Simulation summary

PBEsol on rescaled r2SCAN geometries run on V2N (space group #162), B diffusing interstitially (remark: not checked against measurements; the lowest interstitial has a host atom off its site, which may take a high barrier to reach; in the undisturbed crystal it would dissolve less, bind to vacancies more strongly and perhaps move faster) finished: classical energy barrier to three-dimensional migration (no ZPE) = 2.88 eV, 3D diffusion barrier with r2SCAN zero-point correction = 2.87 eV
RPBE on rescaled r2SCAN geometries run on HfN (space group #225), C diffusing interstitially, at rest C takes a site of N and pushes that atom out (remark: not checked against measurements; reaching this path from the most stable site may cost more) finished: classical energy barrier to three-dimensional migration (no ZPE) = 2.27 eV, 3D diffusion barrier with r2SCAN zero-point correction = 2.25 eV
r2SCAN+rVV10 on rescaled r2SCAN geometries run on Ti5Si3 (space group #193), He diffusing interstitially (remark: not checked against measurements) finished: classical energy barrier to three-dimensional migration (no ZPE) = 2.48 eV, 3D diffusion barrier with r2SCAN zero-point correction = 2.50 eV
PBEsol on rescaled r2SCAN geometries run on CoSi2 (space group #225), O diffusing interstitially (remark: not checked against measurements; one hop wasn't confirmed by a DFT saddle, so a barrier may be higher) finished: classical energy barrier to three-dimensional migration (no ZPE) = 0.98 eV, 3D diffusion barrier with r2SCAN zero-point correction = 0.97 eV
r²SCAN run on TaN (space group #187), S diffusing interstitially, at rest S takes a site of N and pushes that atom out (remark: not checked against measurements; the small cell strains the interstitial, raising its energy; the small cell strains the saddle, raising its energy; a lower path may have been missed) finished: classical energy barrier to three-dimensional migration (no ZPE) = 6.15 eV, zero-point-corrected energy barrier to three-dimensional migration = 6.15 eV